We ran PBE0-D3(BJ)//ωB97X-D3(BJ) on an intermediate of the gas-phase ligand exchange between WCl6 and Al(N(CH3)2)3 giving W(N(CH3)2)Cl5 and Al(N(CH3)2)2Cl (spin singlet, original and newly formed bonds coexisting) (remark: not checked against measurements) and found that its enthalpy at 298 K with respect to the infinitely separated reactants is -41.6 kJ/mol.

We ran r2SCAN ΔSCF on r2SCAN+rVV10 geometries on a C atom (bonded to 3 H and C) of intact adsorbed RuCpEt(CO)2 on TiN(100) (clean surface) (adsorbed at an areal density of 0.86/nm²) (remark: not checked against measurements) and found that its initial-state part of the C 1s shift (relative to C bonded to 3 H and C in gaseous RuCpEt(CO)2, after adding the adsorbate-free surface's work function) is -0.25 eV.

We ran ωB97X-D3(BJ) on the product complex of the gas-phase abstraction Cu(P(CH3)3)(acac) + O → Cu(CH3C(O)CHC(CH2)O)(P(CH3)3) + OH (triplet; acac: acetylacetonate) and found that its r(C–H) of the scissile bond is 4.50 angstrom, its Mayer bond order of the C–H bond broken in the reaction is 0.00, its O–H distance (bond formed in the reaction) is 0.96 angstrom and its Mayer bond order (MBO) of the O–H bond created during the reaction is 0.96.

We ran r2SCAN+rVV10 + harmonic transition-state theory on rescaled r2SCAN geometries and vibrations on nitrogen hopping between interstitial positions in Ta2AlC (P63/mmc, no. 194) (in the (001) plane, along the fastest direction, NH3 and H2 at 1 bar each, hypothetical dilute solid solution with no compound phases) (remark: not checked against measurements; one saddle of the network is mostly a move of host atoms, with an assumed prefactor; beyond the dilute limit, so only a formal value) and found that its log10 permeability in atoms/(m·s) at 100 °C is 0.2, its log10 permeability in atoms/(m·s) at 400 °C is 10.6 and its log10 permeability in atoms/(m·s) at 800 °C is 15.6.

We ran r2SCAN+rVV10 on rev-vdW-DF2 geometries on an ordered monolayer of the carboxylic acid C11H5F17O2 (R-COOH → RCOO* + ½ H2, R = 1H,1H,2H,2H-perfluorodecyl) on (110) face of bare niobium (coverage 2.61 molecules nm⁻², 1 per surface cell) (remark: this kind of calculation missed its lab check; such changes were mostly too negative; a carboxylate has bent over, and binds through its carbon too) and found that its Φ_coated − Φ_uncoated is -0.09 eV.

When a near-interface Ge dangling bond with three Ge–Si back bonds in the SiO2/unstrained Si0.75Ge0.25(001) system (0.5 Å into the Si0.75Ge0.25 from interface 2, total charge +1, reaction: Ge-H + H on an anion → bare Ge + H2) is calculated with HISS (remark: one path at one site in one model; may include a change elsewhere in the stack; the same calculation in HSE06 missed its lab check), the Ea (forward) is 0.76 eV, the backward barrier is 0.36 eV and the ΔE_rxn is 0.41 eV.

We ran DFT-HSE06 on a pair made of phosphorus substituting for germanium and phosphorus substituting for silicon in zinc blende SiGe (F-43m, no. 216) (an ordered alloy, charge +1, spin 1/2, about C3v symmetry, nucleus: Ge with 1 P at 2.38 Å and 3 Si at 2.39 to 2.41 Å, 2.38 Å from the atom with the most spin, mean of 3 alike) (remark: the isotropic part lacks core polarization) and found that its a_iso(⁷³Ge) is 1.25 MHz and its b(⁷³Ge) (hyperfine tensor with A∥ = a + 2b) is -0.78 MHz.

We ran DFT-HSE06 on a substitutional platinum impurity in cubic diamond (C) (charge -2, spin 1, about C3v symmetry, nucleus: C with 4 C at 1.51 to 1.55 Å, 4.01 Å from the atom with the most spin, mean of 3 alike) (remark: the ground state is unsure) and found that its ¹³C isotropic hyperfine parameter a_iso is 9.41 MHz, its ¹³C anisotropic hyperfine parameter b (A∥ = a + 2b) is 0.82 MHz, its spin density integrated over the atom's Voronoi cell is 0.014 electrons, its s-projected spin magnetization within the atom's PAW sphere is 0.003 electrons and its p-orbital spin population in the atom's PAW sphere is 0.007 electrons.